First-principles data

At the r²SCAN level, an ordered substitutional alloy with Y occupying 1/8 of the In sites in InP (F4̄3m) (In₇YP₈ (F4̄3m), uncharged cell, stretched in the [111] direction with all other strains free to relax) shows a strain energy (at 1% tensile strain) of 0.7 meV/atom, a strain energy (at 2.5% tensile strain) of 4.6 meV/atom, a strain energy (at 5% tensile strain) of 18.3 meV/atom, a strain energy (at 7.5% tensile strain) of 40.7 meV/atom, a strain energy (at 10% tensile strain) of 70.9 meV/atom and a strain energy (at 12.5% tensile strain) of 107.5 meV/atom.